First-principles data

Q: What does r²SCAN give for interstitial C at the asymmetric 86° grain boundary (8 -9 1 5)/(4 -3 -1 -15) in hcp Ru (site ranked 17 of 84 from the most stable by a learned potential, 0.97 solute atoms per nm²)?
A: The minimum C–Ru separation is 1.98 Å, the Bader-analysis charge state of the carbon solute (negative = electrons gained) is -0.79 e and the V_Voronoi(C solute) is 9.9 Å3.

Q: What does r²SCAN give for C_i at the 52.2° Σ75 (3 -4 0)/(2 -11 10) asymmetric GB in RuAl (CsCl type) (site 40 of 125, sorted from most to least stable with an ML potential, 0.75 solute atoms nm⁻²) (remark: the solute changed the boundary's structure)?
A: The minimum C–Ru separation is 1.92 Å, the Bader-analysis charge state of the carbon solute (negative = electrons gained) is -0.95 e and the V_Voronoi(C solute) is 9.8 Å3.